DFT results

compound	symmetry	system	functional	remark	result
Ge3Si2C	P3m1	at 6 GPa	DFT-PBEsol	-	density of states within about 0.4 eV of the Fermi level 0.160 states/eV per atom
molybdenum gold selenide (Mo2AuSe4)	Fd-3m	-	DFT-PBEsol	not the ground state	density of states within about 0.4 eV of the Fermi level 0.859 states/eV per atom; spin polarisation near the Fermi level 32.05 %; largest spin moment on one atom 1.359 μB